DFT results

DD-PBE0 on HSE06 geometries predicts that the complex formed by Cl at the O position and Mg at the Zr position in monoclinic ZrO2 in P21/c (charge -2, spin 1/2, on the O site with 3 Zr at a mean 2.09 Å, about C1 symmetry, nucleus: Zr with 7 O at 2.07 to 2.27 Å, 3.18 Å from the atom with the most spin) (remark: hardly checked against measurements for such a metal; the orbital term is left out, and may be large; the isotropic part lacks core polarization) has an axial ⁹¹Zr hyperfine coupling b (A∥ = a + 2b) of -6.98 MHz.
r2SCAN on HSE06 geometries gives the complex formed by F at the O position and F at the O position in ordered Hf0.5Zr0.5O2 in Pc (polar orthorhombic phase, Hf and Zr in alternate (001) planes, charge -1, spin 1/2, on the O site with 1 Hf and 2 Zr at a mean 2.11 Å and the O site with 1 Hf and 2 Zr at a mean 2.11 Å, about C1 symmetry, nucleus: Zr with 5 O at 2.17 to 2.80 Å and 2 F at 2.20 to 2.32 Å, with the most spin) (remark: hardly checked against measurements for such a metal; this charge is never the stable one; the orbital term is left out, and may be large; the isotropic part lacks core polarization; in a test radical the isotropic part was over 25% off the all-electron value) an axial ⁹¹Zr hyperfine coupling b (A∥ = a + 2b) of -11.5 MHz.